Calculated properties

r²SCAN predicts that Sc2CF2 (R-3m) has a r2SCAN electronic dielectric constant of 6.25.
r²SCAN predicts that PbFCl-type SrBrF has a r2SCAN electronic dielectric constant of 3.03.
r²SCAN predicts that RbBi2BrF6 (C2/m) has a r2SCAN electronic dielectric constant of 3.29.
r²SCAN gives IrTeBr (P3m1) a r2SCAN electronic dielectric constant of 9.34.